Computed values

Within scalar-relativistic MP2, the isolated neutral Na–Xe diatomic system (lowest electronic state found, relative to the separated-atom limit) (remark: not checked against measurements) is found to have an interatomic potential energy U(r) at r = 2 Å of 4.080 eV, an interatomic potential energy U(r) at r = 2.2 Å of 2.138 eV, an interatomic potential energy U(r) at r = 2.4 Å of 1.141 eV, an interatomic potential energy U(r) at r = 2.6 Å of 0.632 eV, an interatomic potential energy U(r) at r = 2.8 Å of 0.368 eV and an interatomic potential energy U(r) at r = 3 Å of 0.226 eV.
Within r2SCAN ΔSCF on r2SCAN+rVV10 geometries, a C atom (bonded to O and Co; C-O 1.15 Å, C-Co 1.73 Å) of intact adsorbed CoCp(CO)2 on amorphous Al2O3 surface at a coverage of 7.2 F atoms per nm² (adsorbed at an areal density of 0.90/nm²) (remark: its lab check passed, but had no case like this; one small patch, and a learned potential made the glass; the surface is metastable, as it has a lower form; a bond of the surface opens) is found to have a C 1s binding energy (referenced to the vacuum level of the adsorbate-free surface, calibrated to one measured line) of 293.50 eV.